{"formula": "zinc-blende ZnS(110), with one H2S for each top Zn, a third of them split into SH and H", "xc": "PBEsol ΔSCF on r²SCAN+rVV10 geometries", "remark": "its lab check passed, but had no case like this; the surface is metastable, as it has a lower form", "binding energy E_b of the 2p3/2 level of interior sulfur approximately 6 Å deep (with respect to the vacuum level, aligned to one measured peak) [eV]": 166.47}
{"formula": "O/TiN(111) (1 ML in bulk-continuation N sites, 1/3 of the O present as OH)", "case": "S atom (in F4S, which has no bond to the surface; bonded to 4 F) of reacted SF6 (split into F4S (with no bond to the surface) and 2 × F (on Ti)), at a coverage of 1.08/nm²", "xc": "r²SCAN ΔSCF on r²SCAN+rVV10 geometries", "remark": "its lab check passed, but had no case like this; an idealized termination; other products may be lower; a charge-transfer final state, so the main line may lie higher", "BE(S 2p3/2) relative to the Fermi edge with single-line experimental calibration [eV]": 168.41}